First-principles data

When F4Rb2V (I4/mmm) is calculated with PBEsol+DMFT, the largest lasting moment of a d shell in the paramagnet is 2.982 μB and the largest instantaneous moment of a d shell is 3.011 μB. We ran PBEsol on Ga3Al2As4Sb (R3m) and found that its formation energy is -0.28 eV/atom. We ran DD-r2SCANH+SOC on LiRhS2 (P-3m1) and found that its calculated band gap is 1.67 eV. When In3P2 (P-3m1) is calculated with r2SCAN+SOC, the volume is 24.6 Å³/atom. We ran r2SCAN+D3(BJ)-ATM on O8Si3W (Immm) and found that its calculated smallest direct gap is 0.287 eV. When Ga2Na2OSe3 (C2) is calculated with r2SCAN, the lattice constant a is 10.43 Å, the lattice constant b is 6.385 Å, the lattice constant c is 6.149 Å, the density is 4.082 g/cm³, the mean distance to the nearest neighbour is 2.199 Å and the β of the conventional cell is 119.5 °. When Ag3Au (I4/mmm) (-1% biaxial strain parallel to (001)) is calculated with EAM (force field), the energy relative to the unstrained cell is 1.038 meV/atom and the mean in-plane stress, positive in tension is -1.019 GPa. We ran r2SCAN on Ta2O5 (C2/m) (+1% biaxial strain in the (100) plane) (remark: without LO-TO splitting) and found that its highest zone-center phonon is 990 cm-1. We ran HSE06 on AsFeSe (P2_1/c) (remark: without LO-TO splitting) and found that its highest zone-center phonon is 377 cm-1. We ran rSCAN on GeLa2O6Ti (R-3) and found that its calculated band gap is 1.53 eV. We ran r2SCAN+D3(BJ) on Nb4S5Se3 (Cm) and found that its density is 5.223 g/cm³, its mean distance to the nearest neighbour is 2.502 Å, its lattice constant a is 11.81 Å, its lattice constant b is 6.824 Å, its lattice constant c is 6.064 Å and its β of the conventional cell is 90.70 °. When Pt5W (P-62m) is calculated with EAM (force field), the volume is 15.7 Å³/atom. When PdAu3 (I4/mmm) is calculated with SCAN, the volume is 16.4 Å³/atom. We ran PBEsol on NaLi2MoF6 (R-3) (-1.5% uniaxial strain along [0001]) and found that its lowest optical phonon at the zone centre (negative if imaginary) is 111.6 cm⁻¹. When Nb2SSe3 (P3m1) is calculated with rVV10, the volume is 21.9 Å³/atom. We ran LDA on CsSSe2V (P-1) and found that its volume is 26.7 Å³/atom. When GeMg4Se5 (I4/m) (+0.5% biaxial strain parallel to (001)) is calculated with HSE06, the calculated band gap is 1.55 eV. When IrPS (P2_13) (uniaxially strained by +1.2% along [001]) is calculated with HSE06, the calculated smallest direct gap is 3.192 eV, the energy relative to the unstrained cell is 3.008 meV/atom and the uniaxial stress, positive in tension is 5.327 GPa. We ran r2SCAN on Cd2HgMg3S6 (C2/m) and found that its hole mass (harmonic mean over directions) is 1.117 m_e. We ran HSE06 on BaCaNi2Ru2Ge4 (C222) and found that its calculated band gap is 0.00 eV. We ran PET-OMat-S (machine-learned potential) on TiMo7 (P4/mmm) (-2% biaxial strain in the (001) plane) and found that its volume is 15.4 Å³/atom. We ran TM on PdPtTa2 (Cmmm) and found that its density of states within about 0.2 eV of the Fermi level is 0.645 states/eV per atom and its mean Fermi velocity is 5.394 10⁵ m/s. We ran PET-MAD-S 1.6 (machine-learned potential) on AlCTa2 (R-3m) and found that its bulk modulus is 158 GPa. Measurements on AlCTa2 (MAX 211) find a bulk modulus of 251 GPa (anvil cell compression). When gamma-InSe (R3m) (+1.5% shear strain between [1-100] and [0001]) is calculated with rVV10, the energy relative to the unstrained cell is 0.221 meV/atom and the shear stress is 0.157 GPa.